DFT results

Q: What does HSE06 give for ordered Mg0.5Zn0.5Se0.5Te0.5 (R3m)?
A: The calculated smallest direct gap is 2.478 eV.